First-principles data

Compound	Symmetry	Method	Result
Sn2MoO6	Cmmm, orthorhombic	HSE	largest atomic moment 1.07 μB; magnetisation 0.00 T; lead of parallel spins over the best other order -32 meV per magnetic atom
zircon-type ScAsO4	I41/amd	HSE	magnetic moment 0.00 μB per atom